DFT results

| Formula | Symmetry | Case | Functional | Remark | Result |
|---|---|---|---|---|---|
| MgSb₂Te₄ | R3̄m | - | HSE06+D3 | - | magnetic moment 0.00 μB per atom |
| Y₃IrO₆ | R3̄ | - | hybrid DFT (HSE06) | - | volume 13.7 Å³ per atom |
| LaAu | Cmcm | - | r2SCAN+rVV10 | - | volume 27.2 Å³ per atom |
| TmNi₂Ge₂ | I4/mmm | (001) slab | RPBE | on the Tm side of (001), next to Tm | barrier to splitting adsorbed CO2 in RPBE 0.62 eV; transition-state energy for splitting CO2 in RPBE -0.78 eV; energy of CO2's fragments side by side in RPBE -1.24 eV |
| ZnIn₂SnP₄ | I4̄2m | - | hybrid DFT (HSE06) | - | calculated least direct gap 1.49 eV; calculated band gap with spin-orbit coupling 1.45 eV; density 4.61 g/cm³; energy above competing phases 7 meV/atom |
| Zr₅C₄O | R3̄m | - | DFT (r2SCAN) | - | bulk modulus 219 GPa |
| MoRu2 | Cmcm | (311) surface, sites: 2 | RPA, on RPBE's structures | - | adsorption energy of CO in the RPA -1.98 eV |
| sodium silicide | C2/c | - | r2SCAN+rVV10 | - | magnetic moment 0.00 μB per atom |